At the RPBE ΔSCF on r²SCAN+rVV10 geometries level, a surface Ir atom (bonded to 9 Ir, and to N of the adsorbate; 0.1 Å above the adsorbate-free surface's top heavy atom; one of 3 alike) beside the adsorbed product of the step Ti(NMe2)3* → Ti(NMe2)2* + NMe2* (earlier: Ti(NMe2)4 dissociates at its bond to NMe2) on bare Ir(111) (coverage 0.98 per nm²) (remark: its lab check passed, but had no case like this; the product may have lower forms) shows a binding energy of the Ir 4f7/2 photoemission line (zero at the Fermi level, calibrated using one measured line) of 60.70 eV and an Ir 4f7/2 binding energy shift relative to the substrate peak of -0.11 eV.